## Mg2Hg3O5 (space group I4/mmm)
GGA-PBEsol results
calculated E_gap: 0.00 eV

## InScAl3N5 (space group R3m, no. 160), +1.2% uniaxial strain along [0001]
r²SCAN results
calculated E_gap: 1.85 eV

## ordered Sc0.5In0.5N (space group P4/nmm, no. 129)
PBEsol on HSE06 bands+SOC results
remark: doubtful
direction-averaged μe at 300 K: 230.2 cm²/Vs
electron mobility in the ab plane at 300 K: 345.4 cm²/Vs
c-axis electron mobility μn (300 K): 0.001 cm²/Vs
average in-plane electron mobility at 300 K (strain plane): 345.4 cm²/Vs
directionally averaged hole mobility at 300 K: 106.3 cm²/Vs
basal-plane μp at 300 K: 158.0 cm²/Vs

## Mo3W3Pt2 (space group C2)
HSE06 results
bulk modulus: 297 GPa

## Hf2TiRuN4 (space group P2/m)
HSE06 results
volume: 10.6 Å³/atom

## Zr4Fe2Ni2Bi3Sb (space group C2)
r2SCAN-L results
remark: doubtful: it includes the strain energy of another functional's geometry
formation energy: -0.42 eV atom⁻¹

## SnSi2 (space group I-4m2, no. 119), at 2 GPa
PET-OMAD-S (machine-learned potential) results
volume: 23.7 Å³/atom

## Lu2BiPO8 (space group C2)
r²SCAN results
formation energy: -2.64 eV atom⁻¹

## Hg6SSeTe4 (space group P3m1)
r²SCAN results
frequency of the lowest Γ-point optical mode (negative values denote imaginary frequencies): 14.38 cm⁻¹

## Zn2GeSiN4 (space group I-42m, no. 121), -3% uniaxial strain along [001]
optB86b-vdW results
E_strain: 5.938 meV per atom
uniaxial stress (tension positive): -5.574 GPa

## HfTiWC2 (space group R3m, no. 160)
HSE06 results
volume: 12.4 Å³/atom

## SrCu2Se2 (space group P-3m1)
SevenNet-0 (machine-learned potential) results
remark: doubtful: the cell is unstable against strain in DFT
elastic stiffness coefficient c11: 80.26 GPa
elastic stiffness coefficient c12: 40.77 GPa
elastic stiffness coefficient c13: 40.51 GPa
elastic stiffness coefficient c33: 100.0 GPa
elastic stiffness coefficient c44: -20.68 GPa

## ordered GeS0.2Te0.8 (space group C2/m, no. 12)
r²SCAN results
remark: doubtful: the gap is so narrow that the bands may be inverted
electron band mass: 0.03 m₀

## CsAcTe2 (space group P63/mmc)
MVS results
electron band mass: 0.52 m₀

## Sc2YAl2N5 (space group R3m, no. 160)
HSE06 results
remark: without LO-TO splitting
maximum zone-center phonon frequency (no LO-TO splitting): 737 cm⁻¹

## AlB2-type YSi2, +3.6% uniaxial strain along [1-100], other dimensions held
r²SCAN results
mean nearest-neighbor separation: 2.629 Å
min. Y–1NN distance: 3.094 Å
longest Y–X distance (X = first-shell neighbor): 3.164 Å